Calculated properties

When SrCaSb₄O₁₂ in P3̄1m is calculated with MACE-MPA-0 (machine-learned potential), the isotropic shear modulus μ (Hill approximation) is 49.90 GPa, the VRH Young's modulus is 127.3 GPa, the elastic tensor component C11 is 227.4 GPa, the elastic tensor component C12 is 98.51 GPa, the elastic tensor component C13 is 43.86 GPa and the elastic tensor component C33 is 106.7 GPa.
When w-BN in P6₃mc is calculated with PET-MAD-S 1.6+D3(BJ) (machine-learned potential), the isotropic shear modulus μ (Hill approximation) is 381.1 GPa, the VRH Young's modulus is 850.4 GPa, the elastic tensor component C11 is 926.3 GPa, the elastic tensor component C12 is 128.3 GPa, the elastic tensor component C13 is 43.10 GPa and the elastic tensor component C33 is 1039 GPa. As measured, BN (cubic, F-43m) has a shear modulus of 409 GPa. As measured, BN (phase not stated) has a Young's modulus of 33.9 GPa (ceramic, 296 K, hot-pressed, perpendicular orientation).
We ran PET-OMat-S (machine-learned potential) on LiOs₂AgO₆ in R32 and found that its isotropic shear modulus μ (Hill approximation) is 70.98 GPa, its VRH Young's modulus is 187.8 GPa, its elastic tensor component C11 is 289.2 GPa, its elastic tensor component C12 is 126.2 GPa, its elastic tensor component C13 is 137.6 GPa and its elastic tensor component C33 is 220.0 GPa.
When In₃GaNAs₃ in Pm is calculated with PET-OMAD-S (machine-learned potential), the isotropic shear modulus μ (Hill approximation) is 30.09 GPa, the VRH Young's modulus is 78.48 GPa, the polycrystalline Poisson's ratio ν (Hill average) is 0.304, the Vickers hardness (empirical model) is 4.543 GPa, the longitudinal acoustic velocity (polycrystalline average) is 4.277 km s⁻¹ and the polycrystalline transverse sound velocity is 2.269 km s⁻¹.
When TiTaCSi in R3m is calculated with PET-OMat-S (machine-learned potential), the isotropic shear modulus μ (Hill approximation) is 42.02 GPa, the VRH Young's modulus is 116.6 GPa, the elastic tensor component C11 is 251.5 GPa, the elastic tensor component C12 is 120.5 GPa, the elastic tensor component C13 is 134.2 GPa and the elastic tensor component C33 is 283.6 GPa.
When SnSi₅ in P3m1 is calculated with r²SCAN, the isotropic shear modulus μ (Hill approximation) is 56.83 GPa, the VRH Young's modulus is 138.7 GPa, the elastic tensor component C11 is 164.2 GPa, the elastic tensor component C12 is 44.63 GPa and the elastic tensor component C13 is 36.36 GPa.
We ran MACE-MPA-0 (machine-learned potential) on SnSiS₄ in P2 and found that its isotropic shear modulus μ (Hill approximation) is 6.50 GPa, its VRH Young's modulus is 17.73 GPa, its polycrystalline Poisson's ratio ν (Hill average) is 0.364, its longitudinal acoustic velocity (polycrystalline average) is 3.216 km s⁻¹, its polycrystalline transverse sound velocity is 1.488 km s⁻¹ and its Debye temperature Θ_D from the average sound velocity is 168.6 K.
When WSiC₂ in P6₃mc is calculated with MACE-MPA-0 (machine-learned potential), the isotropic shear modulus μ (Hill approximation) is 99.14 GPa, the VRH Young's modulus is 253.5 GPa, the elastic tensor component C11 is 331.2 GPa, the elastic tensor component C12 is 92.55 GPa, the elastic tensor component C13 is 128.6 GPa and the elastic tensor component C33 is 362.6 GPa.